{"formula": "HBr adsorbed on the clean GaSb(110) surface", "case": "coverage 0.63 per nm², intact", "xc": "ωB97M-V//r2SCAN+rVV10", "remark": "the same calculation in r2SCAN+rVV10 missed its lab check; at best metastable, as a reacted form is lower in r2SCAN+rVV10", "Ead (negative values indicate attraction to the surface) [eV]": -0.39}
{"formula": "thermal ALD of NiAl on Al-terminated NiAl(100) from Ni(EtCp)2, then Al(C2H5)3", "case": "doses: 10 Pa for 2 s then 100 Pa for 10 s, with 5 s purges", "xc": "a mean-field microkinetic model on optB88-vdW//rev-vdW-DF2 (worse than guessing on published processes)", "remark": "this model missed its lab check; the model has no sink for the precursor's carbon, so any that stays limits growth; no growth of NiAl; that may be false, as this functional puts deposition too far uphill; the co-reactant alone keeps depositing its own metal; not yet steady", "net growth per cycle (GPC) of Al at 100 °C [atoms/nm²]": 0.049, "net growth per cycle (GPC) of Ni at 100 °C [atoms/nm²]": 0.049}
{"formula": "the gas-phase reaction Zr(OtBu)4 + H2S → Zr(OtBu)3(SH) + tBuOH", "xc": "transition-state theory on r2SCAN-D4//PBE0-D3(BJ)", "remark": "not checked against measurements; the saddle lies below the separated products; the barrier from the reactants' complex may be much higher", "decadic logarithm of the rate per molecule (s⁻¹) at T = 200 °C with 100 Pa of the co-reactant": 0.7, "decadic logarithm of the rate per molecule (s⁻¹) at T = 300 °C with 100 Pa of the co-reactant": 0.7, "decadic logarithm of the rate per molecule (s⁻¹) at T = 400 °C with 100 Pa of the co-reactant": 0.6}
{"formula": "reactant-side complex (gas-phase protolysis, Ti(CH3)(NH2)Cl2 + NH3 → Ti(CH3)(NH2)2Cl + HCl)", "case": "singlet", "xc": "ωB97M-V//ωB97X-D3(BJ)", "remark": "not checked against measurements", "enthalpy relative to the separated reactants at 298 K [kJ/mol]": -58.0}